a-HfO<sub>2</sub> with a surface OH coverage of 6.7 per nm², HfCl4 adsorbed on a full inhibitor layer of methanesulfonic acid (bound by MeSO3H + OH* → CH3SO3* + H2O; 4.2 per nm²), less one molecule per cell,, 1.19 nm² cell; r2SCAN+rVV10 (remark: one patch of a glass that a learned potential made; the reference layer relaxed to a lower form); nearest-neighbour distance from the molecule's Cl to surface H: 2.14 angstrom; nearest-neighbour distance from the molecule's Hf to surface O: 2.34 angstrom; closest Hf···O contact, Hf of the molecule to O of an inhibitor: 2.26 angstrom; vertical distance of the precursor's Hf above the undisturbed layer's highest heavy atom: -0.5 angstrom; net Bader charge of the adsorbed molecule: -0.07 e
a-Al<sub>2</sub>O<sub>3</sub> with a surface OH coverage of 7.2 per nm², MoCl5 adsorbed on a full inhibitor layer of (dimethylamino)dimethyl(octyl)silane (bound by SiMe2(nOct)(NMe2) + H* → SiC10H23* + C2H7N; 2.7 per nm²), less one molecule per cell,, 1.11 nm² cell; r2SCAN+rVV10 (remark: energies may be too low, as the slab itself rearranged; it binds more strongly between the inhibitors; one patch of a glass that a learned potential made; the slab has a lower form); nearest-neighbour distance from the molecule's Cl to surface H: 2.26 angstrom; vertical distance of the precursor's Mo above the undisturbed layer's highest heavy atom: -2.4 angstrom; net Bader charge of the adsorbed molecule: -0.07 e
amorphous Si3N4 with 4.3 NH2 and 4.3 NH per nm², HfCl4 adsorbed on a full inhibitor layer of methanesulfonic acid (bound by MeSO3H + NH2* → CH3SO3* + NH3; 3.4 per nm²), 1.16 nm² cell; r2SCAN+rVV10 (remark: one patch of a glass that a learned potential made; the slab has a lower form); nearest-neighbour distance from the molecule's Cl to surface H: 2.45 angstrom; closest Hf···O contact, Hf of the molecule to O of an inhibitor: 2.21 angstrom; vertical distance of the precursor's Hf above the undisturbed layer's highest heavy atom: 0.4 angstrom; net Bader charge of the adsorbed molecule: -0.07 e
a-SiO<sub>2</sub> with a surface OH coverage of 4.1 per nm², MoCl5 adsorbed on a full inhibitor layer of (3-aminopropyl)triethoxysilane (bound by APTES + H* → SiC7H18NO2* + C2H6O; 1.4 per nm²), less one molecule per cell,, 1.45 nm² cell; r2SCAN+rVV10 (remark: one patch of a glass that a learned potential made; the slab has a lower form); nearest-neighbour distance from the molecule's Cl to surface H: 2.18 angstrom; closest Mo···N contact, Mo of the molecule to N of an inhibitor: 2.29 angstrom; vertical distance of the precursor's Mo above the undisturbed layer's highest heavy atom: -0.9 angstrom; net Bader charge of the adsorbed molecule: -0.16 e
Cu<sub>2</sub>O(100) with a bridging OH density of 5.6 nm⁻², as a model of the native oxide on Cu, HfCl4 adsorbed on a full inhibitor layer of aniline (bound by aniline + OH* → C6H6N* + H2O; 4.2 per nm²), less one molecule per cell,, 1.43 nm² cell; r2SCAN+rVV10; nearest-neighbour distance from the molecule's Cl to surface H: 2.36 angstrom; closest Hf···C contact, Hf of the molecule to C of an inhibitor: 2.82 angstrom; nearest-neighbour distance from the molecule's Hf to surface O: 2.27 angstrom; vertical distance of the precursor's Hf above the undisturbed layer's highest heavy atom: -1.8 angstrom; net Bader charge of the adsorbed molecule: -0.14 e